Simulation summary

r²SCAN run on Zr2N2Se (P63/mmc), (0001) surface finished: VBM depth below vacuum = 6.29 eV